Calculated properties

compound & system & theory & remark & adsorbate–surface Cl–Si bond length [Å] & height above the topmost non-hydrogen atom of the adsorbate-free surface [Å] \\
\hline
Si$_{0.5}$Ge$_{0.5}$(100)-p(2×2) (clean, asymmetric-dimer model) & Cl atom (bonded to Si of the surface) of reacted SiCl4 (split into Cl3Si (on Ge) and Cl (on Si)), coverage 0.82 × 10¹⁴ cm⁻² & r2SCAN+rVV10 & one random arrangement of the alloy; other products may be lower & 2.08 & 1.5 \\